DFT results

With r2SCAN+U+rVV10, we obtain for LiMnTiBr6 [P312] a density of 4.21 g/cm³ and an energy above competing phases of 27 meV/atom.
Calculations on orthorhombic Co₂BeGe₂ (cobalt beryllium germanide) [No. 62] with r2SCAN meta-GGA yield a formation energy of -0.07 eV per atom.
Calculations on trigonal K₂NaAg₃(CN)₆ [No. 162] with HSE06 hybrid DFT yield a calculated least direct gap of 3.68 eV.
Calculations on rhombohedral CaCN₂ [No. 166] with r2SCAN meta-GGA yield a calculated band gap of 3.99 eV.
With DFT (PBE), we obtain for cubic LuCu₃Fe₄O₁₂ (lutetium copper iron oxide) [No. 204] a calculated band gap of 0.00 eV.
Calculations on cubic NaCo₂O₄ (sodium cobalt oxide) [No. 227] with r2SCAN meta-GGA yield a volume of 10.0 Å³ per atom.
With r2SCAN meta-GGA, we obtain for tetragonal Zr₄H₃ (zirconium hydride) [No. 141] a volume of 14.7 Å³ per atom.
With r2SCAN meta-GGA, we obtain for Ba4Ca2Bi3 [I4/mmm] a density of 5.61 g/cm³, a cohesive energy of 3.15 eV/atom and a states at Fermi level of 0.17 per eV per atom.